r²SCAN run on La3Pd12Sn [P4/mmm] finished: electronic density of states at the Fermi level N(EF) = 0.23 per eV per atom
r²SCAN run on Zn4CuCa2Si3 [P-4m2, no. 115] finished: electronic density of states at the Fermi level N(EF) = 0.24 per eV per atom
r²SCAN run on L12 Co3Ti finished: electronic density of states at the Fermi level N(EF) = 0.85 per eV per atom
r²SCAN run on Mo5Cr4 [I4/mmm] finished: electronic density of states at the Fermi level N(EF) = 0.32 per eV per atom
r²SCAN run on AuZrSc [Cmcm, no. 63] finished: electronic density of states at the Fermi level N(EF) = 0.83 per eV per atom
r²SCAN run on C14 FeBe2 [P63/mmc] finished: electronic density of states at the Fermi level N(EF) = 0.27 per eV per atom
r²SCAN run on GaFeRu2 [P4/mmm, no. 123] finished: electronic density of states at the Fermi level N(EF) = 0.77 per eV per atom
r²SCAN run on Cu6Pt2Mn [C2/m, no. 12] finished: electronic density of states at the Fermi level N(EF) = 0.32 per eV per atom
r²SCAN run on Bi2Pd8As [P4/mmm, no. 123] finished: electronic density of states at the Fermi level N(EF) = 0.60 per eV per atom
r²SCAN run on AlFeCuS4 [P4122, no. 91] finished: electronic density of states at the Fermi level N(EF) = 0.086 per eV per atom
r²SCAN run on GaInBa [P-6m2, no. 187] finished: electronic density of states at the Fermi level N(EF) = 0.52 per eV per atom
r²SCAN run on InPd3Mn2 [Cmmm, no. 65] finished: electronic density of states at the Fermi level N(EF) = 0.30 per eV per atom
r²SCAN run on Rh3PdPt12 [P4/mmm] finished: electronic density of states at the Fermi level N(EF) = 1.27 per eV per atom
r2SCAN+rVV10 run on YLaPTe [R3m, no. 160] finished: electronic density of states at the Fermi level N(EF) = 0.56 per eV per atom
r2SCAN+rVV10 run on BiLa4Sb2 [I-42d, no. 122] finished: electronic density of states at the Fermi level N(EF) = 1.09 per eV per atom
r²SCAN run on Ga2ZnIr3 [P4/mmm, no. 123] finished: electronic density of states at the Fermi level N(EF) = 0.17 per eV per atom
r2SCAN+rVV10 run on InLaSr2O [P4/mmm, no. 123] finished: electronic density of states at the Fermi level N(EF) = 0.15 per eV per atom
r²SCAN run on Pt8La3Ge [R3m, no. 160] finished: electronic density of states at the Fermi level N(EF) = 0.46 per eV per atom
r²SCAN run on AgAu6Sn [Amm2] finished: electronic density of states at the Fermi level N(EF) = 0.31 per eV per atom
r²SCAN run on Pt2Cu3Zn6 [P1] finished: electronic density of states at the Fermi level N(EF) = 0.25 per eV per atom
r²SCAN run on IrYLa2Ca [P4/mmm, no. 123] finished: electronic density of states at the Fermi level N(EF) = 1.33 per eV per atom
r²SCAN run on NiMn4Hf5 [P4/mmm, no. 123] finished: electronic density of states at the Fermi level N(EF) = 0.64 per eV per atom
r²SCAN run on La5Si2Sb [I4/mcm, no. 140] finished: electronic density of states at the Fermi level N(EF) = 0.66 per eV per atom
r²SCAN run on Zn5Mg13Y5 [Cmcm, no. 63] finished: electronic density of states at the Fermi level N(EF) = 0.47 per eV per atom
r²SCAN run on AuCu3-type Sn3Pr finished: electronic density of states at the Fermi level N(EF) = 0.64 per eV per atom
r²SCAN run on InPtPd [C2/m, no. 12] finished: electronic density of states at the Fermi level N(EF) = 0.29 per eV per atom
r²SCAN run on VCr2C [Cmcm] finished: electronic density of states at the Fermi level N(EF) = 0.72 per eV per atom
r²SCAN run on Al9Ag2Sr3 [Immm, no. 71] finished: electronic density of states at the Fermi level N(EF) = 0.22 per eV per atom
r²SCAN run on Y3AgSn3 [C2/m] finished: electronic density of states at the Fermi level N(EF) = 0.49 per eV per atom
r²SCAN run on YSc2Al3 [P4/mmm] finished: electronic density of states at the Fermi level N(EF) = 0.38 per eV per atom
r²SCAN run on SmLiGe2 [Pnma, no. 62] finished: electronic density of states at the Fermi level N(EF) = 0.31 per eV per atom
r²SCAN run on Cu2Pd4B [C2/m, no. 12] finished: electronic density of states at the Fermi level N(EF) = 0.32 per eV per atom